a-InGaZnO4 at a low density of 5.24 g/cm³, Zn atom (bonded to 4 O; 3.55 Å from the defect) at interstitial H (charge -1; as H on metal; nearest metals Ga at 1.6 Å, Zn at 1.8 Å, Ga at 3.0 Å, Zn at 3.2 Å and Ga at 3.3 Å)
functional: LAK on r2SCAN geometries
remark: such values missed their lab check; a learned potential made the glass; usually not the lowest form at this charge
QCC C_Q for Zn-67: -26.0 MHz